Computed values

[HSE06] Hf2RuAu6 in C2/m (remark: doubtful: it includes the strain energy of another functional's geometry): E_f = -0.4 eV atom⁻¹
[PBEsol] SrCa3Au8Al4 in Imm2: E_f = -0.7 eV atom⁻¹
[r2SCAN] D024 ZrPt3 in P63/mmc: E_f = -1.1 eV atom⁻¹ [measured: formation enthalpy = -552 kJ/mol (298 K)]
[mBEEF] CsZnCdBO3Cl2 in R3: E_f = -2.0 eV atom⁻¹
[r2SCAN] FeCo4Ni2 in R3m: E_f = 0.0 eV atom⁻¹
[HSE06] TiIr5 in Cmmm (remark: doubtful: it includes the strain energy of another functional's geometry): E_f = -0.5 eV atom⁻¹
[LDA] Na4In4As3P in P1 (remark: doubtful: it includes the strain energy of another functional's geometry): E_f = -0.3 eV atom⁻¹
[HSE06] Be4Zn3CdS2Te6 in Fmm2: E_f = -0.6 eV atom⁻¹
[PET-MAD-S 1.6+D3(BJ) (machine-learned potential)] Be2CuGaS4 in I-42m: E_f = -1.0 eV atom⁻¹
[SCAN] CaAsP2 in P-1 (remark: doubtful: it includes the strain energy of another functional's geometry): E_f = -0.7 eV atom⁻¹
[HSE06] In4AsP3S4 in Cm (remark: doubtful: it includes the strain energy of another functional's geometry): E_f = -0.3 eV atom⁻¹
[MACE-MPA-0 (machine-learned potential)] NbMo3 in Immm: E_f = -0.1 eV atom⁻¹
[rev-vdW-DF2] Cr2AlInSe6 in Cm: E_f = -0.5 eV atom⁻¹
[rev-vdW-DF2] HfZrTiVTe8 in Cm: E_f = -0.7 eV atom⁻¹
[r2SCAN+D3(BJ)] ScSbSe2Te in Cm: E_f = -1.0 eV atom⁻¹
[HSE06] Sr3IrN3 in P63/m (remark: doubtful: it includes the strain energy of another functional's geometry): E_f = -0.5 eV atom⁻¹
[r2SCAN] MgY5Sc4 in P4/mmm (remark: doubtful: it includes the strain energy of another functional's geometry): E_f = 0.1 eV atom⁻¹
[HSE06] HgZn2SSe2 in I-4m2: E_f = -0.7 eV atom⁻¹
[PBEsol+D3] KNaCa2Br6 in R3: E_f = -2.3 eV atom⁻¹
[MACE-MPA-0 (machine-learned potential)] Sn4S3Se3Te2 in Pm (remark: doubtful: it includes the strain energy of another functional's geometry): E_f = -0.3 eV atom⁻¹
[LDA] AuAl in P63/mcm (remark: doubtful: it includes the strain energy of another functional's geometry): E_f = -0.3 eV atom⁻¹ [measured: AuAl (phase not stated): formation enthalpy = -18.5 kcal/mol (298 K)]
[N12] Ba2MnCrP4O14 in P1 (remark: doubtful: it includes the strain energy of another functional's geometry): E_f = -2.4 eV atom⁻¹
[SevenNet-0 (machine-learned potential)] Sc3Pd2Ni in P-3m1: E_f = -0.8 eV atom⁻¹
[WC] Sn3Si2CGe4 in C2 (remark: doubtful: it includes the strain energy of another functional's geometry): E_f = 0.2 eV atom⁻¹